{"formula": "Mg2ZnO3", "sg": "P-3m1", "case": "partner: Au(111)", "xc": "a learned potential, on a structure that it relaxed and DFT didn't", "work of adhesion to Au(111) by a learned potential, on a structure that it relaxed and DFT didn't [J/m²]": 0.59, "wetting ratio with Au(111) by a learned potential, on a structure that it relaxed and DFT didn't": 0.21, "energy of the interface with Au(111) by a learned potential, on a structure that it relaxed and DFT didn't [J/m²]": 1.89}